DFT results

Within r2SCAN+rVV10, a surface Zr atom (bonded to 6 O, and to S of the adsorbate; 1.2 Å below the adsorbate-free surface's top heavy atom) beside reacted BuSH (split into C4H9S (on Zr) and H (on O)) on hydroxylated m-ZrO2(-111) at a bridging OH coverage of 4.5 nm⁻² (surface coverage 0.75 nm⁻²) (remark: other products may be lower) is found to have a shortest bond length Zr-O of 2.09 Å, a longest bond length Zr-O of 2.27 Å and a bond length Zr-S (to the adsorbate) of 2.67 Å.